{"formula": "am-InGaZnO4", "case": "O atom (bonded to 1 In, 1 Ga and 2 Zn; 2.80 Å from the defect) at an O vacancy holding two H (charge +2; as one H on metal and a hydroxyl; the missing O was bonded to 3 In and 1 Zn; nearest metals In at 2.0 Å, In at 2.3 Å, In at 2.4 Å, Zn at 2.4 Å and Zn at 3.0 Å)", "xc": "HSE06 on r2SCAN geometries", "remark": "such values missed their lab check; a learned potential made the glass", "C_Q (e²qQ/h) of ¹⁷O [MHz]": 3.33}